First-principles data

| formula | space group | theory | result |
|---|---|---|---|
| LaPdAuAl2 | P4/nmm | DFT (r2SCAN) | lanthanum electric field gradient (Vzz) 5.47 ×10²¹ V/m²; asymmetry parameter η of the La EFG tensor 0.00; size of the La NMR quadrupolar coupling CQ 27.2 MHz; highest NQR transition frequency for La 5.84 MHz; palladium electric field gradient (Vzz) 4.61 ×10²¹ V/m²; asymmetry parameter η of the Pd EFG tensor 0.00 |
| CaYAgSe₃ (calcium yttrium silver selenide) | P2₁/m | r2SCAN + spin-orbit coupling | spin splitting ΔEVB 0.00 meV; valence-band linear Rashba/Dresselhaus spin-splitting coefficient 0.00 eV Å; spin-orbit-induced spin splitting in the conduction band 0.00 meV; conduction-band spin-splitting constant α 0.00 eV Å |
| CsCdAmTe3 | Cmcm | r2SCAN+rVV10 | cell volume per atom 37.8 Å³/atom |
| Sr3Pm2UP6 | C2/m | r2SCAN+rVV10 | minimum uranium–phosphorus bond distance d_min 2.70 Å; minimum promethium–phosphorus bond distance d_min 2.91 Å; minimum strontium–phosphorus bond distance d_min 3.04 Å |